{"formula": "LuTlPo2", "sg": "R-3m", "xc": "optB88-vdW", "remark": "without LO-TO splitting", "top zone-centre optical mode [cm⁻¹]": 124}
{"formula": "Zr2ZnAl(010) surface", "sg": "Amm2", "case": "6.7 Å thick", "xc": "HSE06", "calculated band gap Eg [eV]": 0.0}
{"formula": "MgZnSe2", "sg": "P3m1", "case": "neutral zinc vacancy (V_Zn) (site 2 of 3), 36-atom host supercell", "xc": "PBEsol+D3(BJ)", "remark": "doubtful: the moment doesn't fit the electron count, so bands are partly filled on this k-mesh", "cell spin magnetic moment [Bohr magnetons]": 1.747, "highest spin moment of any atom [Bohr magnetons]": 0.417}
{"formula": "ZrTiCo2Ge2", "sg": "Pmn21", "xc": "PBEsol", "E_form [eV/atom]": -0.7}
{"formula": "NbCu2", "sg": "I4/mmm", "xc": "PBEsol", "frequency of the lowest Γ-point optical mode (negative values denote imaginary frequencies) [cm⁻¹]": 158.8}
{"formula": "Li4Ta7Nb5O32", "sg": "P1", "xc": "r²SCAN+rVV10", "average volume per atom [Å³/atom]": 11}
{"formula": "TaPt3", "sg": "Pmmn", "xc": "N12", "electronic DOS in a window of about ±0.4 eV centered on the Fermi energy [states/eV per atom]": 0.537}
{"formula": "PtAuAg2", "sg": "C2/m", "xc": "PET-MAD-S 1.6 (machine-learned potential)", "frequency of the lowest Γ-point optical mode (negative values denote imaginary frequencies) [cm⁻¹]": 60.73}
{"formula": "Ir5Rh4(001) surface", "sg": "I4/mmm", "case": "3.8 Å thick", "xc": "HSE06", "electronic DOS in a window of about ±0.2 eV centered on the Fermi energy [states/eV per atom]": 1.215}
{"formula": "RuB(110) surface", "sg": "I4_1md", "case": "9.0 Å thick", "xc": "r2SCAN", "average nearest-neighbor distance ⟨dNN⟩ [Å]": 2.002, "slab thickness between the outermost nuclei [Å]": 7.866, "minimum atomic pair distance r_min [Å]": 1.737}
{"formula": "Sb2SSe2", "sg": "R3m", "xc": "PET-OMat-S+D3(BJ) (machine-learned potential)", "frequency of the lowest Γ-point optical mode (negative values denote imaginary frequencies) [cm⁻¹]": 53.20}
{"formula": "Sr2Zn3Ga5", "sg": "P-4m2", "case": "neutral Ga vacancy (site 4 of 4), 30-atom cell, from the pure elements", "xc": "r2SCAN", "energy of formation [eV]": 1.2}
{"formula": "BaAgCrTe3", "sg": "P2_1/m", "case": "substitutional sodium on the barium site (Na_Ba), site fraction 1/4", "xc": "r²SCAN+rVV10", "remark": "doubtful: the moment doesn't fit the electron count, so bands are partly filled on this k-mesh", "cell spin magnetic moment [Bohr magnetons]": 11.61, "highest spin moment of any atom [Bohr magnetons]": 3.369}
{"formula": "Ta2VSi2", "sg": "P4/mbm", "xc": "PET-OMat-S (machine-learned potential)", "C44 [GPa]": 146.4, "Poisson's ratio νH in the Hill approximation": 0.254, "longitudinal sound velocity vl (polycrystalline) [km/s]": 5.871, "transverse elastic wave velocity in the polycrystal [km/s]": 3.373, "Debye temperature from elastic constants [K]": 451.9}
{"formula": "Sc3Ru2Co", "sg": "C2/m", "case": "substitutional molybdenum on the ruthenium site (Mo_Ru), site fraction 1/8", "xc": "HSE12s", "electronic DOS in a window of about ±0.4 eV centered on the Fermi energy [states/eV per atom]": 0.448}
{"formula": "AuIn2", "sg": "Fm-3m", "case": "Ru substituting for In, 12.5% Ru", "xc": "MGGAC", "remark": "doubtful", "cell spin magnetic moment [Bohr magnetons]": 1.95}
{"formula": "Ti2GaC(11-20) surface", "sg": "R-3m", "case": "6.1 Å thick", "xc": "MS1", "calculated band gap Eg [eV]": 0.0}
{"formula": "RhCo2Ni3Al6", "sg": "P4mm", "case": "substitutional gallium on the aluminum site (Ga_Al) (site 4 of 6), site fraction 1/24", "xc": "PBEsol", "length of lattice vector a [Å]": 2.866, "c lattice constant [Å]": 17.29, "⟨dNN⟩ (dopant site, 8-fold coordination) [Å]": 2.483, "volume change per atom [%]": 0.036}
{"formula": "Ta3NbC2N2", "sg": "P-6m2", "case": "neutral niobium vacancy (V_Nb), 32-atom host supercell", "xc": "EV93", "electronic DOS in a window of about ±0.4 eV centered on the Fermi energy [states/eV per atom]": 0.417}
{"formula": "HfSn3S5Se3", "sg": "Pm", "xc": "HISS", "calculated lowest direct band-gap energy E_dir [eV]": 1.935, "hole eff. mass (directional harmonic avg.) [m_e]": 0.421}
{"formula": "TiTaNbRu3", "sg": "P4mm", "case": "neutral niobium on the tantalum site (Nb_Ta), 24-atom host supercell", "xc": "r2SCAN", "mean radial displacement of the defect's first coordination shell (positive outward) [Å]": 0.009, "maximum host-atom displacement [Å]": 0.012}
{"formula": "Zr2Ir(101) surface", "sg": "I4/mcm", "case": "10.6 Å thick", "xc": "LDA", "remark": "doubtful: it includes the strain energy of another functional's geometry", "surface energy [J/m2]": 2.1}
{"formula": "CaPd2PAs", "sg": "I4mm", "case": "substitutional tin on the arsenic site (Sn_As), site fraction 1/9", "xc": "HSE06", "electronic DOS in a window of about ±0.4 eV centered on the Fermi energy [states/eV per atom]": 0.314}
{"formula": "Ba3CaAu", "sg": "R-3m", "xc": "HISS", "electronic DOS in a window of about ±0.4 eV centered on the Fermi energy [states/eV per atom]": 1.104}